First-principles data

DFT-r2SCAN gives copper-site silver in CuIrBeLi [F4̄3m, No. 216] (1 in 8) a lattice constant a of 5.581 Å, a mean distance from the doped site to its 8 nearest neighbours of 2.459 Å and a change in volume per atom of 1.651 %.
DFT-PBEsol gives arsenic-site antimony (next to 3 Al and 1 Ga) in Al₃Ga₄BN₄As₄ [P3m1, No. 156] (1 in 8) a lattice constant a of 7.058 Å, a lattice constant c of 5.871 Å, a mean distance from the doped site to its 4 nearest neighbours of 2.522 Å and a change in volume per atom of 1.814 %.
DFT-PBEsol predicts that titanium-site tin in titanium monoselenide [Pnma, No. 62] (25% Sn) has a lattice constant a of 6.800 Å, a lattice constant b of 3.413 Å, a lattice constant c of 6.531 Å, a mean distance from the doped site to its 8 nearest neighbours of 2.978 Å and a change in volume per atom of 12.50 %.
DFT-r2SCAN predicts that iron-site nickel in sodium ferrite [P4₁2₁2, No. 92] (1 in 8) has a lattice constant a of 5.518 Å, a lattice constant c of 7.162 Å, a mean distance from the doped site to its 4 nearest neighbours of 1.844 Å and a change in volume per atom of -0.625 %.
DFT-PBE gives Ti substituting for W in WMn2Sn [Fm-3m] (25% Ti) a lattice constant a of 6.099 Å, a mean distance from the doped site to its 8 nearest neighbours of 2.669 Å and a change in volume per atom of 0.214 %.
PBE+D3(BJ) gives indium-site lead in β-indium monoselenide [P6₃/mmc, No. 194] (25% Pb) a lattice constant a of 4.029 Å.
DFT-PBEsol predicts that cesium-site barium in cubic perovskite cesium cadmium fluoride [Pm3̄m, No. 221] (1 in 8) has a lattice constant a of 4.482 Å, a mean distance from the doped site to its 12 nearest neighbours of 2.932 Å and a change in volume per atom of 0.964 %.
DFT-PBEsol predicts that N substituting for C (site 1 of 3) in HfTa4C5 [R-3m] (1 in 20) has a lattice constant a of 3.160 Å, a lattice constant c of 38.64 Å, a mean distance from the doped site to its 6 nearest neighbours of 2.268 Å and a change in volume per atom of -0.235 %.